Simulation summary

gaseous cyclo[C(CHCH2)CHCHCHCHCH], 10 Pa in 100 Pa of N2
functional: unimolecular rate theory on r²SCAN-D4//PBE0-D3(BJ)
remark: the same calculation in ωB97M-V missed its lab check on main-group rates; faster routes may be missing
log10 of the upper limit to the total single-step unimolecular decomposition rate in s⁻¹ at 100 °C: -39.4
log10 of the upper limit to the total single-step unimolecular decomposition rate in s⁻¹ at 200 °C: -27.5
log10 of the upper limit to the total single-step unimolecular decomposition rate in s⁻¹ at 300 °C: -19.7
log10 of the upper limit to the total single-step unimolecular decomposition rate in s⁻¹ at 400 °C: -14.2

gaseous Ru(cod)(CO)3, 10 Pa in 100 Pa of N2, cod: 1,5-cyclooctadiene
functional: unimolecular rate theory on ωB97M-V//PBE0-D3(BJ)
remark: this method missed its lab check on main-group rates; faster routes may be missing
log10 of the upper limit to the total single-step unimolecular decomposition rate in s⁻¹ at 100 °C: -0.7
log10 of the upper limit to the total single-step unimolecular decomposition rate in s⁻¹ at 200 °C: 3.3
log10 of the upper limit to the total single-step unimolecular decomposition rate in s⁻¹ at 300 °C: 5.7
log10 of the upper limit to the total single-step unimolecular decomposition rate in s⁻¹ at 400 °C: 6.6
conservative (lower-bound) decomposition temperature, total one-step unimolecular rate of 0.01 s⁻¹: 75 °C

gaseous tmeda, 10 Pa in 100 Pa of N2, tmeda: tetramethylethylenediamine
functional: unimolecular rate theory on CCSD(T)//PBE0-D3(BJ)
remark: the same calculation in ωB97M-V missed its lab check on main-group rates
log10 of the upper limit to the total single-step unimolecular decomposition rate in s⁻¹ at 100 °C: -21.4
log10 of the upper limit to the total single-step unimolecular decomposition rate in s⁻¹ at 200 °C: -12.4
log10 of the upper limit to the total single-step unimolecular decomposition rate in s⁻¹ at 300 °C: -6.5
log10 of the upper limit to the total single-step unimolecular decomposition rate in s⁻¹ at 400 °C: -2.4
conservative (lower-bound) decomposition temperature, total one-step unimolecular rate of 0.01 s⁻¹: 410 °C

gaseous Al(CH3)2Cl, 10 Pa in 100 Pa of N2
functional: unimolecular rate theory on CCSD(T)//PBE0-D3(BJ)
remark: the same calculation in ωB97M-V missed its lab check on main-group rates; faster routes may be missing
log10 of the upper limit to the total single-step unimolecular decomposition rate in s⁻¹ at 100 °C: -32.6
log10 of the upper limit to the total single-step unimolecular decomposition rate in s⁻¹ at 200 °C: -20.6
log10 of the upper limit to the total single-step unimolecular decomposition rate in s⁻¹ at 300 °C: -13.8
log10 of the upper limit to the total single-step unimolecular decomposition rate in s⁻¹ at 400 °C: -9.1
conservative (lower-bound) decomposition temperature, total one-step unimolecular rate of 0.01 s⁻¹: 645 °C

gaseous CHCOH, 10 Pa in 100 Pa of N2
functional: unimolecular rate theory on ωB97M(2)//PBE0-D3(BJ)
remark: the same calculation in ωB97M-V missed its lab check on main-group rates; faster routes may be missing
log10 of the upper limit to the total single-step unimolecular decomposition rate in s⁻¹ at 100 °C: -28.0
log10 of the upper limit to the total single-step unimolecular decomposition rate in s⁻¹ at 200 °C: -19.4
log10 of the upper limit to the total single-step unimolecular decomposition rate in s⁻¹ at 300 °C: -13.9
log10 of the upper limit to the total single-step unimolecular decomposition rate in s⁻¹ at 400 °C: -10.0

gaseous PtO, 10 Pa in 100 Pa of N2
functional: unimolecular rate theory on PBE0-D3(BJ)
remark: the same calculation in ωB97M-V missed its lab check on main-group rates; spin-orbit coupling is treated only roughly; a ground state's spin is unsure
log10 of the upper limit to the total single-step unimolecular decomposition rate in s⁻¹ at 100 °C: -41.2
log10 of the upper limit to the total single-step unimolecular decomposition rate in s⁻¹ at 200 °C: -31.1
log10 of the upper limit to the total single-step unimolecular decomposition rate in s⁻¹ at 300 °C: -24.5
log10 of the upper limit to the total single-step unimolecular decomposition rate in s⁻¹ at 400 °C: -19.9

gaseous MoCl5, 10 Pa in 100 Pa of N2
functional: unimolecular rate theory on ωB97M(2)//PBE0-D3(BJ)
remark: the same calculation in ωB97M-V missed its lab check on main-group rates
log10 of the upper limit to the total single-step unimolecular decomposition rate in s⁻¹ at 100 °C: -9.1
log10 of the upper limit to the total single-step unimolecular decomposition rate in s⁻¹ at 200 °C: -4.0
log10 of the upper limit to the total single-step unimolecular decomposition rate in s⁻¹ at 300 °C: -1.0
log10 of the upper limit to the total single-step unimolecular decomposition rate in s⁻¹ at 400 °C: 0.9
conservative (lower-bound) decomposition temperature, total one-step unimolecular rate of 0.01 s⁻¹: 260 °C

gaseous Al(N(CH3)2)2(EtCp), 10 Pa in 100 Pa of N2
functional: unimolecular rate theory on ωB97M-V//PBE0-D3(BJ)
remark: this method missed its lab check on main-group rates
log10 of the upper limit to the total single-step unimolecular decomposition rate in s⁻¹ at 100 °C: -10.3
log10 of the upper limit to the total single-step unimolecular decomposition rate in s⁻¹ at 200 °C: -5.3
log10 of the upper limit to the total single-step unimolecular decomposition rate in s⁻¹ at 300 °C: -1.9
log10 of the upper limit to the total single-step unimolecular decomposition rate in s⁻¹ at 400 °C: 1.0
conservative (lower-bound) decomposition temperature, total one-step unimolecular rate of 0.01 s⁻¹: 295 °C

gaseous Ru(EtCp)2, 10 Pa in 100 Pa of N2
functional: unimolecular rate theory on ωB97M-V//PBE0-D3(BJ)
remark: this method missed its lab check on main-group rates
log10 of the upper limit to the total single-step unimolecular decomposition rate in s⁻¹ at 100 °C: -28.5
log10 of the upper limit to the total single-step unimolecular decomposition rate in s⁻¹ at 200 °C: -18.3
log10 of the upper limit to the total single-step unimolecular decomposition rate in s⁻¹ at 300 °C: -11.7
log10 of the upper limit to the total single-step unimolecular decomposition rate in s⁻¹ at 400 °C: -7.0
conservative (lower-bound) decomposition temperature, total one-step unimolecular rate of 0.01 s⁻¹: 555 °C

gaseous Al(CH3)F2, 10 Pa in 100 Pa of N2
functional: unimolecular rate theory on PBE0-D3(BJ)
remark: the same calculation in ωB97M-V missed its lab check on main-group rates
log10 of the upper limit to the total single-step unimolecular decomposition rate in s⁻¹ at 100 °C: -30.4
log10 of the upper limit to the total single-step unimolecular decomposition rate in s⁻¹ at 200 °C: -20.4
log10 of the upper limit to the total single-step unimolecular decomposition rate in s⁻¹ at 300 °C: -14.0
log10 of the upper limit to the total single-step unimolecular decomposition rate in s⁻¹ at 400 °C: -9.6
conservative (lower-bound) decomposition temperature, total one-step unimolecular rate of 0.01 s⁻¹: 725 °C

gaseous iPr-dad, 10 Pa in 100 Pa of N2, iPr-dad: 1,4-diisopropyl-1,4-diazabutadiene
functional: unimolecular rate theory on CCSD(T)//PBE0-D3(BJ)
remark: the same calculation in ωB97M-V missed its lab check on main-group rates; faster routes may be missing
log10 of the upper limit to the total single-step unimolecular decomposition rate in s⁻¹ at 100 °C: -22.2
log10 of the upper limit to the total single-step unimolecular decomposition rate in s⁻¹ at 200 °C: -13.3
log10 of the upper limit to the total single-step unimolecular decomposition rate in s⁻¹ at 300 °C: -7.4
log10 of the upper limit to the total single-step unimolecular decomposition rate in s⁻¹ at 400 °C: -3.3
conservative (lower-bound) decomposition temperature, total one-step unimolecular rate of 0.01 s⁻¹: 440 °C

gaseous PhMe, 10 Pa in 100 Pa of N2
functional: unimolecular rate theory on PBE0-D3(BJ)
remark: the same calculation in ωB97M-V missed its lab check on main-group rates; faster routes may be missing
log10 of the upper limit to the total single-step unimolecular decomposition rate in s⁻¹ at 100 °C: -34.5
log10 of the upper limit to the total single-step unimolecular decomposition rate in s⁻¹ at 200 °C: -23.8
log10 of the upper limit to the total single-step unimolecular decomposition rate in s⁻¹ at 300 °C: -16.7
log10 of the upper limit to the total single-step unimolecular decomposition rate in s⁻¹ at 400 °C: -11.8
conservative (lower-bound) decomposition temperature, total one-step unimolecular rate of 0.01 s⁻¹: 750 °C

gaseous Ru(dmbd)(CO)3, 10 Pa in 100 Pa of N2, dmbd: 2,3-dimethylbutadiene
functional: unimolecular rate theory on PBE0-D3(BJ)
remark: the same calculation in ωB97M-V missed its lab check on main-group rates
log10 of the upper limit to the total single-step unimolecular decomposition rate in s⁻¹ at 100 °C: -6.7
log10 of the upper limit to the total single-step unimolecular decomposition rate in s⁻¹ at 200 °C: -1.4
log10 of the upper limit to the total single-step unimolecular decomposition rate in s⁻¹ at 300 °C: 2.1
log10 of the upper limit to the total single-step unimolecular decomposition rate in s⁻¹ at 400 °C: 4.5
conservative (lower-bound) decomposition temperature, total one-step unimolecular rate of 0.01 s⁻¹: 185 °C